Calculated properties

[HSE06] polar orthorhombic (Pca21) Hf0.5Zr0.5O2 with Be on 3.12% of the cation sites and compensating vacancies on 1.56% of the O sites, stress-free, one quasi-random Zr16Hf15BeO63 cell (remark: not checked against measurements): mean optical dielectric constant = 4.47
[r2SCAN-D4//PBE0-D3(BJ)] gas-phase reaction BMe2(OPh) → BMe2 + OPh (remark: not checked against measurements): BDE at 298 K = 460.1 kJ mol⁻¹